Simulation summary

Formula; Space group; Case; Theory; Local moment on the molybdenum atoms nearest the surface [Bohr magnetons]
AgMo₃O₆(PO₄)₂; P2₁/m; (101̄) slab, top layer O, then MoO₃; r²SCAN+U; 0.41